| formula | space group | system | method | remark | result |
|---|---|---|---|---|---|
| SrCaAgAs | F-43m | - | MACE-MPA-0 (machine-learned potential) | without LO-TO splitting | highest-frequency Γ mode without LO–TO splitting 138 cm-1 |
| Al2InGa2As5 | Cm | +1.2% equibiaxial strain in (010) | r2SCAN | - | V/N 24.3 Å^3/atom |
| rock-salt HfN | - | - | optB88-vdW | - | DOS within ~0.2 eV of E_F 0.308 states/eV per atom; average band velocity magnitude at E_F 10.66 10⁵ m/s |
| ZrTiNi4Si4 | Cmmm | - | HSE06 | - | formation energy from the elements -0.76 eV/atom |
| LuScTa2O8 | P2 | - | DD-PBE0 | - | theoretical band gap 6.07 eV |
| Cd4Hg2S4TeSe | P1 | +3% equibiaxial strain in (001) | Stillinger-Weber (force field) | - | V/N 27.8 Å^3/atom |
| AgCd2InS4 | I-42m | -4.5% biaxial strain in (001), no Poisson relaxation | PBEsol | doubtful | direction-averaged optical dielectric constant 7.313; long-wavelength index of refraction (isotropic average) 2.704 |
| CaIn2PbBr6 | R3 | - | r²SCAN+SOC | - | harmonic average of the effective mass of holes over crystal directions 2.526 m_0 |
| AuZrPO5 | C2/c | - | PBEsol | - | formation energy from the elements -2.19 eV/atom |
| RbSiH2 | C2 | +2% biaxial strain in (100), no Poisson relaxation | PBEsol | - | E_strained − E_unstrained 1.397 meV per atom; mean in-plane stress (negative in compression) 0.464 GPa |
| SrCaNI | P-3m1 | - | mTASK | doubtful | harmonic average of the effective mass of holes over crystal directions 5.529 m_0 |
| La2PtPb3 | Imm2 | - | TM | doubtful: it includes the strain energy of another functional's geometry | formation energy from the elements -0.46 eV/atom |
| Ti2NbRuAl4 | Pmmm | - | PBEsol | - | DOS within ~0.2 eV of E_F 0.701 states/eV per atom |
| B2 LiAu | - | 1/1 superlattice | vdW-DF2 | - | V/N 17.2 Å^3/atom |
| chalcopyrite MgSnAs2 | I-42d | - | HSE06 | - | theoretical band gap 1.27 eV |
| AgCu8 | I4/mmm | +0.8% equibiaxial strain in (001) | HSE06 | doubtful: the k-mesh, or the interpolation on it, may be too coarse | DOS within ~0.2 eV of E_F 0.233 states/eV per atom |